Simulation summary

formula & case & functional & remark & result \\
\hline
gas-phase ligand exchange Pt(MeCp)(CH3)3 + Al(CH3)3 → Pt(CH3)4 + Al(MeCp)(CH3)2 & - & PBE0-D3(BJ)//ωB97X-D3(BJ) & not checked against measurements; DFT didn't confirm the whole path & 298 K enthalpy of the transition structure for elementary step 1 of 2 on the singlet PES relative to infinitely separated reactants 47.9 kJ mol⁻¹ \\
gas-phase ligand exchange Rh(cod)Cp + AlCl3 → Rh(cod)Cl + AlCpCl2 & cod: 1,5-cyclooctadiene & PBE0-D3(BJ)//ωB97X-D3(BJ) & not checked against measurements & 298 K enthalpy of the transition structure for elementary step 1 of 2 on the singlet PES relative to infinitely separated reactants -23.4 kJ mol⁻¹ \\
gas-phase ligand exchange Pt(CH3)2(cod) + AlCl3 → Pt(CH3)(cod)Cl + Al(CH3)Cl2 & cod: 1,5-cyclooctadiene & PBE0-D3(BJ)//ωB97X-D3(BJ) & not checked against measurements; the saddle lies below the separated products; part of the path wasn't followed, so the barrier may be higher & H(TS) − ΣH(isolated reactants) at 298 K for the singlet path -68.1 kJ mol⁻¹ \\
the gas-phase ligand exchange InCl3 + Al(C2H5)3 → In(C2H5)Cl2 + Al(C2H5)2Cl & - & PW6B95-D3(BJ)//ωB97X-D3(BJ) & not checked against measurements; the saddle lies below the separated products; part of the path wasn't followed, so the barrier may be higher & H(TS) − ΣH(isolated reactants) at 298 K for the singlet path -122.5 kJ mol⁻¹ \\
the gas-phase silylation IrCp(CO)2 + SiH4 → Ir(SiH3)(CO)2 + CpH & - & PW6B95-D3(BJ)//ωB97X-D3(BJ) & not checked against measurements; a lower saddle may exist & 298 K enthalpy of the transition structure for elementary step 1 of 2 on the singlet PES relative to infinitely separated reactants 119.2 kJ mol⁻¹ \\
gas-phase ligand exchange Mo(CH2CHCH2)Cp(CO)2 + AlH3 → MoHCp(CO)2 + AlH2(CH2CHCH2) & - & PW6B95-D3(BJ)//ωB97X-D3(BJ) & not checked against measurements; one step's saddle wasn't found in DFT & 298 K enthalpy of the transition structure for elementary step 1 of 2 on the singlet PES relative to infinitely separated reactants 46.9 kJ mol⁻¹ \\
vapor-phase oxidative addition (OA) step MoCl$_{4}$ + SiH$_{4}$ → MoH(SiH$_{3}$)Cl$_{4}$ & - & PBE0-D3(BJ)//ωB97X-D3(BJ) & the same calculation in ωB97M-V missed its lab check on activation energies; part of the path wasn't followed, so the barrier may be higher & H(TS) − ΣH(isolated reactants) at 298 K for the singlet path 121.0 kJ mol⁻¹ \\
the gas-phase addition MoO2I2 + NH3 → Mo(NH2O)(OH)I2 & - & CCSD(T)//ωB97X-D3(BJ) & not checked against measurements; part of the path wasn't followed, so the barrier may be higher; its basis overbinds saddles with such heavy atoms, so the barrier is probably too low & enthalpy of the transition state at 298 K relative to the separated reactants for step 2 of 2 on the triplet pathway 320.1 kJ mol⁻¹ \\
bimolecular gas-phase exchange HfF$_{4}$ + SiH$_{2}$Cl$_{2}$ → HfHF$_{3}$ + SiHCl$_{2}$F & - & PBE0-D3(BJ)//ωB97X-D3(BJ) & not checked against measurements & 298 K enthalpy of the transition structure for elementary step 1 of 2 on the singlet PES relative to infinitely separated reactants 65.6 kJ mol⁻¹ \\
gas-phase protolysis CoCp2 + HI → CoCpI + CpH & - & ωB97M-V//ωB97X-D3(BJ) & this method missed its lab check on activation energies & transition-state enthalpy at 298 K (relative to the separated reactants, doublet path, step 1 of 2) 65.5 kJ/mol \\
gas-phase ligand exchange Ru(EtCp)2 + Al(CH3)3 → Ru(EtCp)(CH3) + Al(EtCp)(CH3)2 & - & ωB97M-V//ωB97X-D3(BJ) & not checked against measurements & 298 K enthalpy of the transition structure for elementary step 2 of 2 on the singlet PES relative to infinitely separated reactants 201.3 kJ mol⁻¹ \\
bimolecular gas-phase exchange VCl$_{4}$ + Al(CH$_{3}$)$_{3}$ → V(CH$_{3}$)Cl$_{3}$ + Al(CH$_{3}$)$_{2}$Cl & - & PW6B95-D3(BJ)//ωB97X-D3(BJ) & not checked against measurements; part of the path wasn't followed, so the barrier may be higher & transition-state enthalpy at 298 K (relative to the separated reactants, doublet path) -23.8 kJ/mol \\